Computed values

Formula, Symmetry, Functional, Remark, Result
trigonal ZrS₂(0001) with an orthorhombic Zr₂Se(010) overlayer, -, r2SCAN+rVV10, -, shortest distance across 2.51 Å; interface dipole -1.63 eV
"cubic Ge(110) with an orthorhombic ScAlN₂(010) [wurtzite (10-10)] overlayer, fit 2", -, r2SCAN+rVV10, -, work of separation 1.66 J/m²; shortest distance across 1.93 Å; interface dipole -1.78 eV
"P63/mmc Tl(10-11) on Im-3m Ta(110), fit 2", -, r2SCAN+rVV10, -, work of separation 2.15 J/m²; shortest distance across 3.00 Å; contact potential -1.35 eV
V₅C₂ (vanadium carbide), "C2/c, No. 15", r2SCAN, -, volume 10.6 Å³/atom
tetragonal PbTiO₃(100) with a tetragonal Zr₅Te₄(100) overlayer, -, r2SCAN+rVV10, -, shortest distance across 1.95 Å; interface dipole -0.0978 eV
"KTaO₃/YInO₃ heterostructure, (001) orientation, at the in-plane lattice constant of YInO₃", -, a dielectric-dependent hybrid with spin–orbit coupling, this method failed a lab check: barrier for electrons, electron barrier from the first layer into the second 1.21 eV
orthorhombic PbCl₂(001) with a cubic SrO(100) overlayer, -, r2SCAN+rVV10, -, work of separation 0.596 J/m²; shortest distance across 2.32 Å; interface dipole -1.41 eV
Cmcm HfGe2(010) on Pnma SrH2(100), -, r2SCAN+rVV10, -, shortest distance across 1.98 Å; interface dipole 0.928 eV
hexagonal ZrTe(10-11) with a cubic Pt(111) overlayer, -, r2SCAN+rVV10, -, shortest distance across 2.55 Å; contact potential 2.65 eV
cubic Ag(111)/tetragonal CaGeN₂(101) Schottky contact, -, r2SCAN+rVV10 with HSE06 band edges, this method failed a lab check: a barrier's change between two metals on one substrate, electron barrier 2.78 eV; hole barrier 1.23 eV
1L-MgCl₂/1L-GaSe, -, HSE06 with r2SCAN's spin-orbit shift, -, calculated lower sheet's gap 2.98 eV; calculated upper sheet's gap 7.44 eV
"tetragonal GeO₂(100) with a cubic Na(100) overlayer, fit 2", -, r2SCAN+rVV10, -, shortest distance across 2.31 Å; interface dipole -2.68 eV